Calculated properties

According to r2SCAN meta-GGA, tetragonal La2O2Sn3Y4 (I4/mmm, no. 139) has a bulk modulus of 74 GPa.
According to r²SCAN+rVV10, La4SiSeS2 (P2/m) has a permittivity at 633 nm (ε1) of 2.2 and a permittivity at 633 nm (ε2) of 6.4.